HF with trifluoroacetic acid, 240 °C, 1500 Pa by B3LYP-D3(BJ) (remark: the pressure is the additive's, beside 1,000 Pa of HF) => helper's saddle energy on nitride -0.45 eV, helper's saddle energy on oxide 0.26 eV